Within MACE-MPA-0 (machine-learned potential), a nanosheet of FePS3 in C2/m (1 layer thick) (remark: doubtful: it includes the strain energy of another functional's geometry) is found to have a ΔHf of -0.24 eV per atom.
Within PBE+D3, the (11-20) surface of AuCd in P-6m2 (6.1 Å film) is found to have an electron work function of 4.04 eV.
Within DFT (PBEsol), CuPt-ordered GaAs0.5Sb0.5 in R3m is found to have a ΔHf of -0.19 eV per atom.
Measurements on SiO2 (amorphous) find an electron affinity of 0.9 eV (300 K, approximate). The (010) surface of SiO2 in Pna21 (14.2 Å film) was studied in DFT (PBE), where its E_vac − E_CBM equals 4.29 eV.
Within DFT (PBE), the (010) surface of In4AlGaAs6 in Cm (6.3 Å film) is found to have an ionization potential (IP) of 4.81 eV.
Within DFT (PBE), the point defect Ti_W in tetragonal WSi2 in I4/mmm (biaxial ε∥ = +2% on (001), doping level 1/9) (remark: doubtful: it includes the strain energy of another functional's geometry) is found to have a substitution energy of -0.43 eV.
Hf3La2CN4 in R-3m was studied in PET-MAD-S 1.6 (machine-learned potential), where its incompressibility equals 187 GPa.
The neutral point defect F_i in TiSi2O6 in C222 (pure-element reservoirs, 36-atom supercell) was studied in DFT (PBE), where its formation energy equals -0.05 eV.
Within PBE+D3(BJ), Sn2PtS4Se2 in C2/m is found to have an atomic volume of 22.1 Å3/atom.
Within DFT (PBEsol), the point defect Er_Hf in SnHfO4 in P-421m (substitution level 1/4) is found to have a cell length a of 4.815 Å, a c-axis length of 6.486 Å, an average distance from the impurity site to the 6 nearest atoms of 2.156 Å and a per-atom volume change ΔV/V0 of 1.363 %.
Within rev-vdW-DF2, the neutral point defect V_Se (next to 3 W) in TiWSe4 in P-6m2 (24-atom supercell) is found to have a mean outward displacement of first-shell atoms from the defect site of -0.063 Å and a maximum host-atom displacement of 0.076 Å.
Within r2SCAN meta-GGA, the AuRbI3(100) surface in C2/m (11.7 Å slab) is found to have an average nearest-neighbor distance of 2.851 Å, a slab thickness between the outermost nuclei of 11.45 Å and a shortest interatomic distance d_min of 2.591 Å.
ordered Hf0.25Ti0.75O2 in Pm was studied in DFT (PBEsol), where its average bond length from Ti to its 5 closest atoms equals 1.901 Å.
Within r2SCAN meta-GGA, the NbTaMgO6(100) surface in P-421m (7.1 Å slab) is found to have a calculated smallest valence-to-conduction band gap at the same k-point of 3.259 eV.
The point defect Al_Si in NiSi in Pmmn (substitution level 1/16) was studied in r2SCAN meta-GGA, where its density of states within about 0.4 eV of the Fermi energy equals 0.232 states/eV per atom.
Within DFT (PBEsol), the (11-20) surface of SrZn2AsSb in P3m1 (8.7 Å film) is found to have an average nearest-neighbor distance of 2.634 Å, a slab thickness between the outermost nuclei of 7.210 Å and a shortest interatomic distance d_min of 2.448 Å.